PBE+D3(BJ) run on SnNbS2Se2 (P2/m, No. 10) finished: formation enthalpy = -0.64 eV/atom
MACE-MPA-0 (machine-learned potential) run on Hf2ZrPb3O9 (Cm, No. 8) finished: formation enthalpy = -2.69 eV/atom
DFT-LDA run on WSeTe (P-3m1) (remark: doubtful: it includes the strain energy of another functional's geometry) finished: formation enthalpy = -0.28 eV/atom
rVV10 run on ordered CdS0.5Se0.5 (Pmn21, No. 31) (remark: doubtful: it includes the strain energy of another functional's geometry) finished: formation enthalpy = -0.64 eV/atom
DFT (PBE) run on SnCs2I4Cl2 (I4/mmm, No. 139) finished: formation enthalpy = -1.20 eV/atom
DFT (PBE) run on SnCa2O4 (Pbam, No. 55) (remark: doubtful: it includes the strain energy of another functional's geometry) finished: formation enthalpy = -2.40 eV/atom
DFT (PBE) run on HfVN2 (P-6m2) (remark: doubtful: it includes the strain energy of another functional's geometry) finished: formation enthalpy = -1.28 eV/atom
MACE-MPA-0 (machine-learned potential) run on NiCu (C2/m) finished: formation enthalpy = 0.03 eV/atom
PET-OMat-S (machine-learned potential) run on 1T-TaSe2, 2D form, 1 monolayer (remark: doubtful: it includes the strain energy of another functional's geometry) finished: formation enthalpy = -0.79 eV/atom
r2SCAN meta-GGA run on WO3 (P4/nmm, No. 129) finished: formation enthalpy = -2.30 eV/atom; vs measured: WO3 (P21/c): formation enthalpy -200.84 kcal/mol (298 K, yellow form)
PET-OMat-S (machine-learned potential) run on In4NP2As (R3m, No. 160) finished: formation enthalpy = -0.03 eV/atom
SevenNet-0 (machine-learned potential) run on NbTiB4 (Immm, No. 71) finished: formation enthalpy = -0.94 eV/atom
r2SCAN meta-GGA run on Sn3GeTe3SSe4, 2D form (remark: doubtful: it includes the strain energy of another functional's geometry) finished: formation enthalpy = -0.19 eV/atom
DFT (PBEsol) run on Al3Ga2InAs2P4 (Cm, No. 8) finished: formation enthalpy = -0.40 eV/atom
MACE-MPA-0 (machine-learned potential) run on Sn6SiGeO16 (Pmmm, No. 47) finished: formation enthalpy = -1.88 eV/atom
DFT (PBE) run on PtAg3 (Pm-3m, No. 221) (remark: doubtful: it includes the strain energy of another functional's geometry) finished: formation enthalpy = 0.03 eV/atom